Calculated properties

Q: What does HSE give for HfO2 [Pmn21] (remark: doubtful: it includes the strain energy of another functional's geometry)?
A: The E_f is -3.6 eV atom⁻¹.
Measurements on HfO2 (monoclinic, P21/c) find a formation enthalpy of -1144.7 kJ/mol (298 K).

Task: estimate the HSE result for Cs4ZnSb2 [R-3m].
Answer: E_f -0.5 eV atom⁻¹